DFT results

- (111) ZrCd3 surface (Pm-3m), 7.5 Å thick film: r2SCAN meta-GGA mean nearest-neighbor separation 3.058 angstrom, separation of the film's two opposite outermost atomic planes 5.074 angstrom, minimum distance between any two atoms 3.036 angstrom
- BaN6 (barium azide) (P21/m), (010) surface plane, 10.8 Å thick film: HSE06 hybrid DFT mean nearest-neighbor separation 1.395 angstrom, separation of the film's two opposite outermost atomic planes 9.437 angstrom, minimum distance between any two atoms 1.150 angstrom